Computed values

At the PBEsol level, Pb2MoWO8 (I-4) shows a V/N of 14.7 Å^3/atom.
According to PBE+D4, the (010) surface of Ba3P4 (Fdd2) (slab thickness = 4.6 Å) has a theoretical direct band gap of 1.208 eV.